Computed values

Calculations on the reaction Ir(acac)3* + H* → Ir(acac)2* + Hacac* on Ir(211) precovered with 5.5 H per nm² (1.82 nm² cell, Hacac: acetylacetone (enol), acac: acetylacetonate) with RPBE//rev-vdW-DF2 (remark: the barrier may be too high, as the path starts above the reactants' lowest state; the path may rise further; only an estimate, as no saddle converged) yield an energy barrier measured from the isolated adsorbed reactants of 2.86 eV.